Simulation summary

formula	symmetry	case	functional	remark	result
Al$_3$InSb$_4$	P-43m	neutral hydrogen at an interstitial site, cell size N$_{atoms}$ = 32	DFT (PBEsol)	doubtful	total spin moment m$_s$ of the cell 0.025 μ_B; maximum local spin moment 0.002 μ_B
MgZnO$_2$	P3m1	neutral vacancy on the zinc sublattice, cell size N$_{atoms}$ = 36	PBE+D3	-	total spin moment m$_s$ of the cell 2 μ_B; maximum local spin moment 0.306 μ_B
Tl$_3$Al$_3$P$_3$SbAs$_2$	P31m	neutral vacancy on the arsenic sublattice, cell size N$_{atoms}$ = 36	DFT-LDA	doubtful	total spin moment m$_s$ of the cell 0.248 μ_B; maximum local spin moment 0.009 μ_B
HfZr$_2$TiO$_8$	Fmm2	chlorine incorporated on the oxygen sublattice (4-fold site), 1 of 16 replaced	DFT (PBE)	-	total spin moment m$_s$ of the cell 1 μ_B; maximum local spin moment 0.780 μ_B
Si$_6$CN$_7$	Pm	well-separated dopants	DFT (PBEsol)	-	total spin moment m$_s$ of the cell 2 μ_B; maximum local spin moment 0.348 μ_B; E$_{int}$ of the pair (< 0 for attraction) -0.055 eV
Ge$_3$Si$_3$N$_8$	P-6	indium incorporated on the germanium sublattice, 1 of 6 replaced	DFT (PBEsol)	doubtful: the moment doesn't fit the electron count, so bands are partly filled on this k-mesh	total spin moment m$_s$ of the cell 0.669 μ_B; maximum local spin moment 0.193 μ_B
α-aluminum(III) oxide	R-3c	hydrogen incorporated on the oxygen sublattice, 1 of 24 replaced	DFT (PBE)	-	total spin moment m$_s$ of the cell 1 μ_B; maximum local spin moment 0.059 μ_B
HfSn$_4$S$_{10}$	P-3m1	antimony incorporated on the sulfur sublattice (site 3 of 5), x_Sb = 3.33%	DFT-LDA	doubtful: the moment doesn't fit the electron count, so bands are partly filled on this k-mesh	total spin moment m$_s$ of the cell 0.709 μ_B; maximum local spin moment 0.202 μ_B